Computed values

When Zn3CdSSe2Te (space group P1) is calculated with HSE06 (remark: doubtful: it includes the strain energy of another functional's geometry), the energy of mixing from Zn4SSe2Te and Cd4SSe2Te in the I-4 structure is 6.709 meV/atom.